DFT results

Compound, Space group, Functional, Direction-averaged hole mass mh (harmonic mean) [m0], Modulus of rigidity (Hill average) [GPa], VRH Young's modulus [GPa], C11 [GPa], C12 [GPa]
tetragonal ZnCdMg2Se4, P-42m, PBEsol+U, 0.421, 17.35, 46.86, 66.31, 45.95